crystal  space group  case  functional  work function [eV]
Pt8Te  I4/mmm  (001) surface, 7.9 Å film  r²SCAN  5.39